Simulation summary

formula, system, theory, remark, result
"alpha-cristobalite SiO2 (101) surface, single silanol coverage 4.9 /nm²", "reaction O-SiMe3* + SiCl4 → O-SiCl3* + SiMe3Cl (inhibitor's displacement; following O-H* + SiMe3(NMe2) → O-SiMe3* + HNMe2; the grafted Si is bonded to one O of the surface), surface supercell of 1.63 nm²", rev-vdW-DF2//r2SCAN+rVV10, not checked against measurements, "activation barrier from the adsorbed state 2.78 eV; ΔE‡ measured from the infinitely separated reactants 2.40 eV; ΔE‡_rev (adsorbed products) 2.93 eV; overall barrier height, largest energy difference between any state and a later, higher one, counting desorption 2.78 eV"
"Si(001)-(2×1):H surface, apart from the reacting sites", "reaction Cl* + H* → HCl(g) (recombinative desorption; both atoms leave one Si atom) with both atoms from the first of two neighbouring top atoms that aren't dimerised (SiH-Cl and GeH-H), surface supercell of 2.36 nm²", ωB97M-V//r2SCAN+rVV10, r2SCAN+rVV10 missed its lab check on barriers, Ea 2.96 eV; ΔE‡_rev (adsorbed products) 0.64 eV
clean InP(001)-2×4 with mixed dimers, "reaction Zn(CH3)2(g) → ZnCH3* + CH3* (dissociative adsorption; ZnCH3 goes to the P atom and CH3 to the In atom) at the two atoms of one dimer (bare In and bare P), 2.77 nm² cell", r2SCAN+rVV10, this method missed its lab check on barriers; no saddle was found; the barrier from the intact adsorbed state is unknown, reaction barrier referenced to the starting point of the path 0.00 eV
amorphous HfO2 surface bearing 6.7 OH groups per nm², "reaction SiH4 → SiH3* + H*, supercell area of 1.19 nm²", optB88-vdW//r2SCAN+rVV10, r2SCAN+rVV10 missed its lab check on barriers; a higher saddle may lie on the way; one patch of a glass that a learned potential made; other bonds change too; the saddle covers only part of the step, "Ea from the adsorbed state 0.95 eV; transition-state level, with the zero of energy at the separated reactants 0.51 eV"
amorphous Ta2O5 surface bearing 4.7 OH groups per nm², "reaction C4H12NSi* + H2 → C4H13NSi + H* at a full inhibitor layer of bis(dimethylamino)dimethylsilane (bound by SiMe2(NMe2)2 + H* → SiC4H12N* + C2H7N; 3.1 per nm²), supercell area of 1.27 nm²", ωB97M-V//r2SCAN+rVV10, "r2SCAN+rVV10 missed its lab check on layers' densities and losses; from a constrained structure, not a true saddle; one patch of a glass that a learned potential made; the slab has a lower form", "Ea from the adsorbed state 2.60 eV; transition-state level, with the zero of energy at the separated reactants 2.56 eV"
bare Cu(111) surface, "reaction OctSH → SH* + C8H17* (OctSH = 1-octanethiol), supercell area of 1.48 nm²", r2SCAN+rVV10, this method missed its lab check on barriers, "Ea from the adsorbed state 0.99 eV; transition-state level, with the zero of energy at the separated reactants -0.65 eV"
β-Si3N4(0001) substrate with reactive-site densities of 6.0 NH2/nm² and 6.0 NH/nm², "reaction N-H* + Sn(NMe2)4 → N-Sn(NMe2)3* + HNMe2 (first ligand exchange), surface supercell of 1.50 nm²", r2SCAN+rVV10, this method missed its lab check on barriers; a higher saddle may lie on the way, activation barrier from the adsorbed state 1.00 eV; ΔE‡ measured from the infinitely separated reactants 0.09 eV; ΔE‡_rev (adsorbed products) 0.45 eV
"Cl-covered Si(001)-2×1, strained by +1.5% in its plane", "reaction C (second layer) + Si (top layer) → C (top layer) + Si (second layer) (direct exchange between the top two layers; the two bonded atoms swap places directly, with no adatom or vacancy to help), 2.44 nm² cell", r2SCAN+rVV10, not checked against measurements, Ea 2.74 eV; reverse barrier from an intermediate 1.57 eV
fluorinated α-Al2O3(0001) with 15.3 F/nm², "ligand transfer F* + AlCl(CH3)2 → Cl* + AlF(CH3)2, which hands Cl to a top Al atom (originally bonded to 3 O and 3 F), cell area 1.37 nm²", ωB97M-V//r2SCAN+rVV10, r2SCAN+rVV10 missed its lab check on barriers; a surface atom is also pulled from its site, "intrinsic activation energy (relative to the adsorbed reactant) 1.37 eV; relative energy of the transition state, with the separated reactants as zero 0.94 eV; barrier for the reverse step, starting from the adsorbed products 0.32 eV"
amorphous SiC:H with a hydrogen content of 42 at.% (simulation cell Si40C44H60), "reaction Si-CH3 + H2O → Si-OH + CH4 of one molecule with one Si-CH3 bond, for the bond with the lowest-lying transition state identified", rev-vdW-DF2 on r2SCAN+rVV10 geometries, "barely checked against measurements; the glass is a bond-switching model; probably about 0.2 eV too low, to judge by coupled cluster on molecules", transition-state energy above the molecule's lowest state beside the bond 1.59 eV
"clean strained Ge(001)-(2×1), ε∥ = −1.5%", "reaction AsH3(g) → AsH2* + H* (dissociative adsorption) at the two atoms of one dimer (bare Ge and bare Ge), surface supercell of 2.48 nm²", r2SCAN+rVV10, this method missed its lab check on barriers, "activation barrier from the adsorbed state 0.73 eV; ΔE‡ measured from the infinitely separated reactants -0.09 eV; Ea,rev 1.65 eV"
"(100) surface of Si0.5Ge0.5 whose dimers each carry OH on silicon and H on germanium, on alternate sides of the row", "etch step (*Ge)(*GeH)(*Si)Si(OH) + HF(g) → (*Ge)(*GeH)(*Si)SiF + H2O(g) (HF replacing OH), central Si, starting bonds to O/Si/Ge/Ge = 1.66/2.36/2.40/2.47 Å, dissociation of the 1.66 Å bond, 1.22 nm² per cell", HSE06-D3(BJ)//r2SCAN+rVV10 with a ωB97M-V cluster correction, r2SCAN+rVV10 missed its lab check on barriers; one random arrangement of the alloy, energy barrier from the adsorbed reactants to the transition state 1.17 eV; transition-state energy minus the sum of the isolated reactant energies 0.55 eV; ΔE‡_rev (adsorbed products → TS) 1.25 eV